Calculated properties

Ti3TaC (C2/m), O dopant on a C site (OC), 1 out of 6; vdW-DF2 (remark: doubtful: it includes the strain energy of another functional's geometry); substitutional energy -4.02 eV
ordered Zr0.5Ti0.5Te2 (P2/m), Cu dopant on a Ti site (CuTi), 1 out of 4; rVV10; substitutional energy 2.81 eV
Hf3Ge2 (P4/mbm), Cd dopant on a Ge site (CdGe), 1 out of 12; SOGGA11 (remark: doubtful: it includes the strain energy of another functional's geometry); substitutional energy 2.65 eV
stishovite (SiO2) (P42/mnm), Pb substituting for Si, 1 in 16; HSE06 hybrid DFT; substitutional energy 9.30 eV
LaScB2O6 (R-3), Y substituting for La, 1 in 4; MACE-MPA-0 (machine-learned potential); substitutional energy 0.25 eV
Mg2AgInTe4 (I-42m), Si dopant on an In site (SiIn), 1 out of 4; PBEsol+D3(BJ) (remark: doubtful: it includes the strain energy of another functional's geometry); substitutional energy 1.60 eV
Ti2Ni2Ag (P4/mbm), Nb dopant on a Ti site (NbTi), 1 out of 12; DFT-LDA (remark: doubtful: it includes the strain energy of another functional's geometry); substitutional energy 0.65 eV
La2PtCu3Al4 (P-4m2), Si dopant on an Al site (SiAl) (site 2 of 3), 1 out of 16; vdW-DF3-opt1 (remark: doubtful: it includes the strain energy of another functional's geometry); substitutional energy -0.22 eV
Sr2Zn2As3 (C2/m), Ag substituting for Zn (site 1 of 2), 1 in 12; GGA-PBEsol; substitutional energy 0.53 eV
Cd7HgSe7Te (P3m1), Ga dopant on a Cd site (GaCd) (site 1 of 7), 1 out of 21; PET-OMat-S (machine-learned potential); substitutional energy 0.46 eV
Cs2Li4AsSb (Pmm2), Pb dopant on a Li site (PbLi) (next to 1 As, 3 Li and 2 Sb), 1 out of 16; r2SCAN meta-GGA (remark: doubtful); substitutional energy 1.65 eV
Na2Ga2GeSe6 (Fdd2), In dopant on a Ge site (InGe), 1 out of 4; r2SCAN+rVV10; substitutional energy 0.30 eV
Cd2ZnSe3 (Imm2), Cu substituting for Cd, 1 in 10; PET-MAD-S 1.6 (machine-learned potential); substitutional energy 1.43 eV
BaVO3Cl (Pnma), Se dopant on a Cl site (Se_{Cl}), 1 out of 8; r2SCAN+rVV10 (remark: doubtful: it includes the strain energy of another functional's geometry); substitutional energy 3.59 eV
MgPb4S5 (C2/m), Sb substituting for Pb (site 1 of 2), 1 in 12; r2SCAN+rVV10; substitutional energy 1.73 eV
AcRhH6 (R-3m), Ti dopant on a Rh site (TiRh), 1 out of 4; r2SCAN+rVV10; substitutional energy 2.07 eV
Ti2Sn (P63/mmc), Bi dopant on a Sn site (BiSn), 1 out of 12; r2SCAN+SOC; substitutional energy 1.05 eV
BaCuSbSe3 (P-1), Cd dopant on a Sb site (CdSb), 1 out of 6; r2SCAN meta-GGA; substitutional energy -1.03 eV
NaLiH2S2 (C2), As dopant on a S site (AsS), 1 out of 8; GGA-PBEsol; substitutional energy 2.85 eV
HfTi2SiC4 (P3m1), Zr dopant on a Ti site (ZrTi) (site 1 of 2), 1 out of 8; HSE06 hybrid DFT; substitutional energy 0.29 eV
Ta6Nb2CN3 (P2/m), Sb dopant on a Nb site (SbNb), 1 out of 4; r2SCAN meta-GGA; substitutional energy 4.09 eV
In3Te4 (R-3m), S dopant on a Te site (STe) (3-fold site), 1 out of 16; r2SCAN+D3(BJ); substitutional energy -0.46 eV
ordered WS1.5Se0.5 (P3m1), P dopant on a Se site (PSe), 1 out of 4; MACE-MPA-0+D3(BJ) (machine-learned potential); substitutional energy 0.79 eV
SnSb3 (R-3m), Al dopant on a Sb site (AlSb), 1 out of 24; MACE-MPA-0 (machine-learned potential); substitutional energy 0.49 eV
ordered Si0.5Ge0.25Sn0.25 (P-3m1), As dopant on a Ge site (AsGe), 1 out of 8; HSE06 hybrid DFT (remark: doubtful: it includes the strain energy of another functional's geometry); substitutional energy 0.58 eV
SrSn2 (P-3m1), Bi substituting for Sn, 1 in 18; r2SCAN meta-GGA; substitutional energy 0.60 eV
AlB2-type MgB2 (P6/mmm), Lu dopant on a Mg site (LuMg), 1 out of 24; MS-B86bl (remark: doubtful: it includes the strain energy of another functional's geometry); substitutional energy -1.52 eV
Fe2Co (P-3m1), Ni dopant on a Co site (NiCo), 1 out of 9; BEEF-vdW (remark: doubtful: it includes the strain energy of another functional's geometry); substitutional energy 0.35 eV
Au6GeBi2 (P-3), Mn dopant on a Bi site (MnBi), 1 out of 6; GGA-PBEsol; substitutional energy 0.76 eV
PdCuAl2 (Fm-3m), Au dopant on a Pd site (AuPd), 1 out of 8; WC (remark: doubtful: it includes the strain energy of another functional's geometry); substitutional energy 1.24 eV
In6AlAs6Sb (Cm), Sn dopant on an As site (SnAs) (site 2 of 6), 1 out of 18; MACE-MPA-0 (machine-learned potential); substitutional energy 0.89 eV
CdAs2 (I4122), Mo dopant on a Cd site (MoCd), 1 out of 16; SCAN+rVV10 (remark: doubtful: it includes the strain energy of another functional's geometry); substitutional energy 2.70 eV